{"compound": "the gas-phase dissociative ionization e⁻ + CF3CH2OCF2CHF2 → CHF2CFOCH2CF3⁺ + F + 2 e⁻", "system": "parent molecule: 1,1,2,2-tetrafluoroethyl 2,2,2-trifluoroethyl ether", "method": "r²SCAN-D4//ωB97X-D3(BJ)", "thermochemical threshold energy at 0 K [eV]": 12.72}
{"compound": "gas-phase dissociative electron attachment e⁻ + W(SiMe3)F5 → W(SiMe3)F4⁻ + F", "method": "r²SCAN-D4//ωB97X-D3(BJ)", "remark": "not checked against measurements", "thermochemical threshold energy at 0 K [eV]": 2.53}
{"compound": "gas-phase DEA reaction GeHF2Cl + e⁻ → GeHFCl + F⁻", "method": "B2GP-PLYP-D3(BJ)//ωB97X-D3(BJ)", "remark": "not checked against measurements", "thermochemical threshold energy at 0 K [eV]": 2.03}
{"compound": "gas-phase dissociative electron attachment e⁻ + RhMe(CO)2 → Rh(CO)2⁻ + CH3", "method": "ωB97M-V//ωB97X-D3(BJ)", "remark": "not checked against measurements", "thermochemical threshold energy at 0 K [eV]": 0.46}
{"compound": "gas-phase ion-pair formation e⁻ + Ta(NEt)Cl3 → Ta(NEt)Cl2⁺ + Cl⁻ + e⁻", "method": "B2GP-PLYP-D3(BJ)//ωB97X-D3(BJ)", "remark": "not checked against measurements", "thermochemical threshold energy at 0 K [eV]": 9.11}
{"compound": "gas-phase dissociative electron attachment e⁻ + InCl2(NHtBu) → InCl2 + NHtBu⁻", "method": "B2GP-PLYP-D3(BJ)//ωB97X-D3(BJ)", "remark": "not checked against measurements", "thermochemical threshold energy at 0 K [eV]": 2.04}
{"compound": "gas-phase ion-pair formation e⁻ + HfCp2Br → HfCp2⁺ + Br⁻ + e⁻", "method": "r²SCAN-D4//ωB97X-D3(BJ)", "remark": "not checked against measurements", "thermochemical threshold energy at 0 K [eV]": 6.86}
{"compound": "gas-phase DI channel e⁻ + TiOCl → 2e⁻ + TiO⁺ + Cl", "method": "r²SCAN-D4//ωB97X-D3(BJ)", "remark": "not checked against measurements", "thermochemical threshold energy at 0 K [eV]": 11.58}